First-principles data

* bare TiN(100) versus amorphous Si3N4 with 4.3 NH2 and 4.3 NH per nm², initial uptake of tricarbonyl(trimethylenemethane)ruthenium after the inhibitor methanethiol (100 Pa; a layer with a one-molecule gap in each cell wherever it stays), precursor at 10 Pa: transition-state theory on r2SCAN+rVV10 (no better than guessing on published processes) (remark: this method missed its lab check on sticking probabilities; first steps on ideal surfaces, not a film's selectivity; one patch of a glass that a learned potential made; the limits are for a further step that takes 1 s or no time; the slab has a lower form; this approach missed its lab check on selectivity; uptake on TiN(100) is rough) lower-bound log₁₀ uptake-rate ratio, TiN(100)/Si3N4, at 150 °C -14.6, lower-bound log₁₀ uptake-rate ratio, TiN(100)/Si3N4, at 250 °C -12.2, lower-bound log₁₀ uptake-rate ratio, TiN(100)/Si3N4, at 350 °C -10.5, upper end of the estimated range of log10 of the TiN(100)-to-Si3N4 uptake rate ratio at 150 °C -10.6, upper end of the estimated range of log10 of the TiN(100)-to-Si3N4 uptake rate ratio at 250 °C -7.2, upper end of the estimated range of log10 of the TiN(100)-to-Si3N4 uptake rate ratio at 350 °C -6.4